Computed values

Task: estimate the transition-state theory on RPBE//r²SCAN+rVV10 result for the reaction O-Sn(OMe)3* + NH3 → O-Sn(NH2)(OMe)2* + MeOH (co-reactant's ligand exchange; following O-H* + Sn(OMe)4 → O-Sn(OMe)3* + MeOH; the grafted Sn is bonded to one O and one OH of the surface) on (101) face of α-cristobalite (SiO₂) bearing 4.9 single silanols (≡Si–OH) per square nanometre (1.63 nm² cell) (remark: r2SCAN+rVV10 missed its lab check on barriers; the products lie above the transition state).
Answer: log10 of the rate of crossing the barrier in s⁻¹ (from the gas at 1 Torr, per free site, 300 °C) 2.5, log10 of the rate of crossing the barrier in s⁻¹ (from the gas at 1 Torr, per free site, 400 °C) 2.4, log10 of the rate constant of crossing the barrier in s⁻¹ (from the adsorbed state, 100 °C) 8.4, log10 of the rate constant of crossing the barrier in s⁻¹ (from the adsorbed state, 200 °C) 9.3, log10 of the rate constant of crossing the barrier in s⁻¹ (from the adsorbed state, 300 °C) 10.0 and log10 of the rate constant of crossing the barrier in s⁻¹ (from the adsorbed state, 400 °C) 10.4